Computed values

LDA run on B2 AlIr, under an applied pressure of 1.5 GPa finished: volume = 13 Å³ per atom
GFN1-xTB (tight binding) run on Al5As3InP3 (space group P1), ε_[100] = +3.6%, uniaxial finished: volume = 22 Å³ per atom